{"compound": "wurtzite indium nitride", "space_group": "P6₃mc", "system": "Sn_In center, atoms exchanged with reservoirs of the pure elements", "method": "DFT-HSE06", "remark": "an unsure finite-size correction; not checked against measurements", "formation energy with the Fermi level at midgap [eV]": -1.16, "energetically most favorable charge state, Fermi level halfway between VBM and CBM [e]": 1, "formation energy (charge +1, Fermi level at VBM) [eV]": -1.50}
{"compound": "tetragonal barium titanate", "system": "Si_Ti center, atoms exchanged with reservoirs of the pure elements", "method": "r²SCAN with HSE06 band edges", "remark": "the perfect host is probably unstable at 0 K; not checked against measurements", "formation energy with the Fermi level at midgap [eV]": 2.45, "energetically most favorable charge state, Fermi level halfway between VBM and CBM [e]": 0.00}
{"compound": "zinc blende indium phosphide", "space_group": "F4̄3m", "system": "Arᵢ center, atoms exchanged with reservoirs of the pure elements", "method": "DFT-HSE06", "remark": "a lower state may be missing; not checked against measurements", "formation energy with the Fermi level at midgap [eV]": 4.13, "energetically most favorable charge state, Fermi level halfway between VBM and CBM [e]": 0.00, "formation energy (charge 0, Fermi level at VBM) [eV]": 4.13}
{"compound": "zinc blende Ge₀.₅Si₀.₅", "system": "Pd_Ge center, atoms exchanged with reservoirs of the pure elements", "method": "r²SCAN with HSE06 band edges", "remark": "not checked against measurements", "formation energy with the Fermi level at midgap [eV]": 0.99, "energetically most favorable charge state, Fermi level halfway between VBM and CBM [e]": 0.00}
{"compound": "rock salt magnesium oxide", "system": "Bᵢ center, atoms exchanged with reservoirs of the pure elements", "method": "r²SCAN with HSE06 band edges", "remark": "a lower state may be missing; an unsure finite-size correction; not checked against measurements", "formation energy with the Fermi level at midgap [eV]": 4.25, "energetically most favorable charge state, Fermi level halfway between VBM and CBM [e]": 3}
{"compound": "diamond-cubic germanium", "space_group": "Fd3̄m", "system": "Cu_Ge center, atoms exchanged with reservoirs of the pure elements", "method": "DFT-HSE06", "remark": "an unsure finite-size correction; not checked against measurements", "formation energy with the Fermi level at midgap [eV]": 1.63, "energetically most favorable charge state, Fermi level halfway between VBM and CBM [e]": -1, "formation energy (charge -1, Fermi level at VBM) [eV]": 2.01, "formation energy (charge -2, Fermi level at VBM) [eV]": 2.49, "formation energy (charge -3, Fermi level at VBM) [eV]": 3.23}
{"compound": "Zn2SnO4", "space_group": "P4122", "system": "Ca on Sn's site, with the pure elements as reservoirs", "method": "r²SCAN with HSE06 band edges", "remark": "not checked against measurements", "formation energy with the Fermi level at midgap [eV]": 1.20, "energetically most favorable charge state, Fermi level halfway between VBM and CBM [e]": -1}
{"compound": "ordered Sc₀.₁₂₅Al₀.₈₇₅N", "space_group": "Cm", "system": "Mo_Al center, ordered alloy, 2a site coordinated by 4 N at an average distance of 1.91 Å, under the growth conditions most favorable for this defect, Δμ_Mo = -0.07 eV and Δμ_Al = -2.23 eV relative to the elemental phases", "method": "r²SCAN with HSE06 band edges", "remark": "the host itself is unstable; the chemical potentials are unsure; not checked against measurements", "formation energy with the Fermi level at midgap [eV]": 1.81}
{"compound": "wurtzite cadmium sulfide", "system": "Alᵢ center, atoms exchanged with reservoirs of the pure elements", "method": "DFT-HSE06", "remark": "a lower state may be missing; the guest may have taken a host atom's site; not checked against measurements", "formation energy with the Fermi level at midgap [eV]": 0.19, "energetically most favorable charge state, Fermi level halfway between VBM and CBM [e]": 3, "formation energy (charge +3, Fermi level at VBM) [eV]": -3.15, "formation energy (charge +2, Fermi level at VBM) [eV]": -1.57, "formation energy (charge +1, Fermi level at VBM) [eV]": 0.22}
{"compound": "HfZrO4", "space_group": "Cmmm", "system": "interstitial Al, with the pure elements as reservoirs", "method": "rev-vdW-DF2 with HSE06 band edges", "remark": "a lower state may be missing; not checked against measurements", "formation energy with the Fermi level at midgap [eV]": -2.40, "energetically most favorable charge state, Fermi level halfway between VBM and CBM [e]": 3}
{"compound": "alpha-tin monoxide", "space_group": "P4/nmm", "system": "C_Sn center, atoms exchanged with reservoirs of the pure elements", "method": "DFT-HSE06", "remark": "an unsure finite-size correction; not checked against measurements", "formation energy with the Fermi level at midgap [eV]": 3.78, "energetically most favorable charge state, Fermi level halfway between VBM and CBM [e]": 0.00, "formation energy (charge 0, Fermi level at VBM) [eV]": 3.78}
{"compound": "ferroelectric orthorhombic zirconia", "system": "Fᵢ center, atoms exchanged with reservoirs of the pure elements", "method": "rev-vdW-DF2 with HSE06 band edges", "remark": "a lower state may be missing; not checked against measurements", "formation energy with the Fermi level at midgap [eV]": -1.66, "energetically most favorable charge state, Fermi level halfway between VBM and CBM [e]": -1}
{"compound": "w-aluminum nitride", "system": "Sn_Al center, atoms exchanged with reservoirs of the pure elements", "method": "r²SCAN with HSE06 band edges", "remark": "not checked against measurements", "formation energy with the Fermi level at midgap [eV]": 4.30, "energetically most favorable charge state, Fermi level halfway between VBM and CBM [e]": 1}
{"compound": "CuAu-ordered Ga₀.₅Al₀.₅As", "system": "Hf_Al center, atomically ordered alloy, each species in equilibrium with its pure elemental phase", "method": "r²SCAN with HSE06 band edges", "remark": "not checked against measurements", "formation energy with the Fermi level at midgap [eV]": 0.91, "energetically most favorable charge state, Fermi level halfway between VBM and CBM [e]": 1}
{"compound": "silicon-I", "system": "Wᵢ center, atoms exchanged with reservoirs of the pure elements", "method": "DFT-HSE06", "remark": "a lower state may be missing; a hybrid suits this metal reservoir poorly; not checked against measurements", "formation energy with the Fermi level at midgap [eV]": 3.49, "energetically most favorable charge state, Fermi level halfway between VBM and CBM [e]": 0.00, "formation energy (charge +1, Fermi level at VBM) [eV]": 3.11, "formation energy (charge 0, Fermi level at VBM) [eV]": 3.49}
{"compound": "ordered GeSe₀.₇₅S₀.₂₅", "space_group": "P1̄", "system": "F_Se center, ordered alloy phase, 2i site with 3 Ge in the first coordination shell, ⟨d⟩ = 2.57 Å, atoms exchanged with pure-element reservoirs", "method": "r²SCAN+rVV10 with HSE06 band edges", "remark": "not checked against measurements", "formation energy with the Fermi level at midgap [eV]": -1.51, "energetically most favorable charge state, Fermi level halfway between VBM and CBM [e]": 1}
{"compound": "wurtzite zinc oxide", "space_group": "P6₃mc", "system": "Crᵢ center, atoms exchanged with reservoirs of the pure elements", "method": "rev-vdW-DF2 with HSE06 band edges", "remark": "a lower state may be missing; an unsure finite-size correction; not checked against measurements", "formation energy with the Fermi level at midgap [eV]": 0.52, "energetically most favorable charge state, Fermi level halfway between VBM and CBM [e]": 3}
{"compound": "C", "space_group": "Fd-3m", "system": "Ba on C's site, with the pure elements as reservoirs", "method": "r²SCAN with HSE06 band edges", "remark": "not converged with the cell's size; not checked against measurements", "formation energy with the Fermi level at midgap [eV]": 24.33, "energetically most favorable charge state, Fermi level halfway between VBM and CBM [e]": 0.00}
{"compound": "ordered Ge₀.₂₅Si₀.₇₅", "space_group": "P4̄m2", "system": "Bi_Si center, ordered alloy, 2g site coordinated by 2 Si and 2 Ge (mean distance 2.38 Å), elemental reservoirs", "method": "r²SCAN with HSE06 band edges", "remark": "not checked against measurements", "formation energy with the Fermi level at midgap [eV]": 1.28, "energetically most favorable charge state, Fermi level halfway between VBM and CBM [e]": 1}
{"compound": "zircon (ZrSiO₄)", "system": "Cl_O center, atoms exchanged with reservoirs of the pure elements", "method": "r²SCAN with HSE06 band edges", "remark": "not converged with the cell's size; not checked against measurements", "formation energy with the Fermi level at midgap [eV]": 4.57, "energetically most favorable charge state, Fermi level halfway between VBM and CBM [e]": 1}
{"compound": "β-molybdenum disilicide", "system": "Taᵢ center, atoms exchanged with reservoirs of the pure elements", "method": "DFT-HSE06", "remark": "an unsure finite-size correction; a lower state may be missing; the guest may have taken a host atom's site; a hybrid suits this metal reservoir poorly; not checked against measurements", "formation energy with the Fermi level at midgap [eV]": 8.49, "energetically most favorable charge state, Fermi level halfway between VBM and CBM [e]": -1, "formation energy (charge +1, Fermi level at VBM) [eV]": 8.25, "formation energy (charge -1, Fermi level at VBM) [eV]": 8.76}
{"compound": "A-type lanthanum oxide", "system": "Er_La center, atoms exchanged with reservoirs of the pure elements", "method": "DFT-HSE06", "remark": "a hybrid suits this metal reservoir poorly; the guest's 4f shell is frozen; not checked against measurements", "formation energy with the Fermi level at midgap [eV]": 0.10, "energetically most favorable charge state, Fermi level halfway between VBM and CBM [e]": 0.00, "formation energy (charge +2, Fermi level at VBM) [eV]": -1.84, "formation energy (charge 0, Fermi level at VBM) [eV]": 0.10, "formation energy (charge -1, Fermi level at VBM) [eV]": 5.06}
{"compound": "monoclinic arsenic triselenide", "system": "Mo_As center, Wyckoff 4e, CN = 3 (Se), ⟨d⟩ = 2.43 Å, μ = μ(pure element) for each species", "method": "r²SCAN+rVV10 with HSE06 band edges", "remark": "a lower state may be missing; not checked against measurements", "formation energy with the Fermi level at midgap [eV]": 0.83, "energetically most favorable charge state, Fermi level halfway between VBM and CBM [e]": 0.00}
{"compound": "β-gallium oxide", "system": "F_O center, at the 4i position with 3 Ga nearest neighbours, average bond length 1.91 Å, with elemental reservoirs", "method": "DFT-HSE06", "remark": "not checked against measurements", "formation energy with the Fermi level at midgap [eV]": -1.47, "energetically most favorable charge state, Fermi level halfway between VBM and CBM [e]": 1, "formation energy (charge +1, Fermi level at VBM) [eV]": -3.58}